formula, symmetry, method, distance to the next valence band [eV]
YScSe3, Imm2, r2SCAN+rVV10, 0.09
RbCdSb, P63/mmc, r2SCAN+rVV10, 0.00
Rb2Hg2Te2Se, C2/m, r2SCAN+rVV10, 0.05
Zn3As2O6, Pbam, DFT (r2SCAN), 0.00